First-principles data

Q: What does HSE give for Rb2Na2TiTe4 (space group No. 21)?
A: The calculated bandgap energy is 2.12 eV.

Task: estimate the rVV10 result for Pt2Se3Te (space group No. 156) (+1% uniaxial strain along [1-100]).
Answer: average volume per atom 22.9 A^3/atom

Task: estimate the PET-OMat-S (machine-learned potential) result for CsMgBiBr6 (space group No. 149).
Answer: average volume per atom 41.9 A^3/atom

Task: estimate the B3PW91 result for B2Al4Sb5As (space group No. 156).
Answer: calculated bandgap energy 0.91 eV

Q: What does HSE give for LaCuAlSi2 (space group No. 107)?
A: The calculated bandgap energy is 0.00 eV.

Q: What does GGA-PBEsol give for SrCO3 (space group R3m) (-1% uniaxial strain along [1-100])?
A: The calculated minimum direct band gap is 4.576 eV.

Q: What does r²SCAN give for CuGe2As3 (space group Cc)?
A: The formation energy is -0.07 eV atom⁻¹.

Q: What does HSE give for Ga5AlP4Sb2 (space group No. 25) (-0.75% biaxial strain in the (001) plane)?
A: The unit cell dimension a is 3.988 Å, the lattice parameter b is 11.98 Å, the unit-cell parameter c is 5.726 Å, the mass per unit volume is 4.510 g/cm³, the avg. NN distance rNN is 2.416 Å and the shortest Ga–neighbor distance in the first coordination shell is 2.361 Å.

Q: What does GAM give for Fr2AgBiBr2Cl4 (space group No. 139) (remark: doubtful: it includes the strain energy of another functional's geometry)?
A: The mixing energy relative to Fr2AgBiCl6 and Fr2AgBiBr6 in the Fm-3m structure is 4.882 meV per atom.

Q: What does HSE give for KBr2Cl (space group No. 166)?
A: The electron band mass is 0.86 m_e.

Q: What does GGA-PBEsol give for Ba2SrNP (space group No. 123)?
A: The calculated bandgap energy is 0.00 eV.

Task: estimate the LDA result for Ca2BiNbO6 (space group No. 12).
Answer: formation energy -2.86 eV atom⁻¹

Task: estimate the PBEsol+DMFT result for Rh2Cu3 (space group No. 139) (at 8 GPa).
Answer: largest long-lived d-shell local moment in the paramagnetic state 0.241 Bohr magnetons, highest instantaneous on-site magnetic moment of the d electrons 1.219 Bohr magnetons and ratio of the quasiparticle effective mass to the band mass 1.279

Q: What does MACE-MPA-0 (machine-learned potential) give for AuCuAsO4 (space group No. 82)?
A: The formation energy is -0.76 eV atom⁻¹.

Task: estimate the PET-MAD-S 1.6 (machine-learned potential) result for Cu2ZnGeSe2STe (space group No. 1).
Answer: shear sound speed (polycrystalline) 2.269 km/s and θD from the mean sound velocity 268.6 K

Task: estimate the r²SCAN result for InGaPSb (space group No. 156) (remark: doubtful: the k-mesh, or the interpolation on it, may be too coarse).
Answer: mean κ_lat (T = 300 K) 9.103 W m-1 K-1, 300 K lattice thermal conductivity (LTC) transverse to the c axis 9.711 W m-1 K-1, c-axis lattice thermal conductivity at 300 K 7.889 W m-1 K-1 and Tr(κL)/3 at 300 K with zero isotopic mass variance 9.162 W m-1 K-1

Q: What does r²SCAN+rVV10 give for GaNbO4 (space group No. 12) (+1.5% biaxial strain in the (010) plane)?
A: The strain energy is 5.308 meV per atom and the mean in-plane normal stress in the tension-positive convention is 4.442 GPa.

Task: estimate the r²SCAN result for Sc2SnSe3S (space group No. 8).
Answer: formation energy -1.54 eV atom⁻¹

Task: estimate the GGA-PBEsol result for SnGe4Si (space group No. 44) (at 3 GPa).
Answer: average volume per atom 23.2 A^3/atom

Task: estimate the GGA-PBEsol result for NiCu2In (space group No. 123) (remark: without LO-TO splitting).
Answer: highest Γ-point phonon frequency 232 cm^-1

Q: What does r²SCAN give for Ru2GeSn (space group No. 123)?
A: The average volume per atom is 15.1 A^3/atom.

Task: estimate the HSE result for Be2Ge2PBi2As (space group No. 1).
Answer: formation energy -0.01 eV atom⁻¹

Task: estimate the r²SCAN+D3(BJ) result for BaLaCuSe3 (space group Cmcm).
Answer: hole conductivity effective mass (directional harmonic mean) 0.630 m_e

Q: What does SevenNet-0 (machine-learned potential) give for Zr2Sn (space group No. 65)?
A: The softest optical mode frequency at q = 0 (negative if unstable) is 64.33 cm^-1.

Task: estimate the r²SCAN result for RuAlO4 (space group P21/c) (remark: doubtful).
Answer: softest optical mode frequency at q = 0 (negative if unstable) 136.6 cm^-1

Q: What does GGA-PBEsol give for MgPt2Si2 (space group No. 12) (remark: without LO-TO splitting)?
A: The highest Γ-point phonon frequency is 431 cm^-1.

Task: estimate the HSE result for LaSi2TaO8 (space group I-4).
Answer: calculated bandgap energy 4.68 eV

Task: estimate the r²SCAN result for NaC2Se2 (space group No. 12).
Answer: hole conductivity effective mass (directional harmonic mean) 0.451 m_e

Q: What does HSE give for Zr2Ta2C3Si (space group No. 44)?
A: The calculated bandgap energy is 0.00 eV.

Q: What does PET-OMAD-S (machine-learned potential) give for ScAlN2 (space group No. 166) (at 7.5 GPa) (remark: without LO-TO splitting)?
A: The highest Γ-point phonon frequency is 685 cm^-1.

Q: What does MACE-MPA-0 (machine-learned potential) give for Hf2ZrWN4 (space group No. 156)?
A: The second-order elastic constant C44 is 125.1 GPa, the Poisson's ratio (Voigt–Reuss–Hill average) is 0.280, the longitudinal sound velocity vl (polycrystalline) is 5.774 km/s, the shear sound speed (polycrystalline) is 3.192 km/s and the θD from the mean sound velocity is 470.3 K.

Q: What does r²SCAN+D3(BJ) give for Ag2HfBr4Cl2 (space group No. 12)?
A: The maximum phonon frequency at Γ (simulation cell) is 287.6 cm^-1 and the mixing energy relative to Ag2HfCl6 and Ag2HfBr6 in the P-31m structure is -2.805 meV per atom.